Q: What does HSE06 hybrid DFT give for Co2 W1 (space group Fd-3m, cubic)?
A: The DOS within ~0.2 eV of E_F is 0.323 states/eV per atom, the DOS spin polarization near E_F is 14.75 % and the maximum atom-resolved spin moment is 2.119 Bohr magnetons.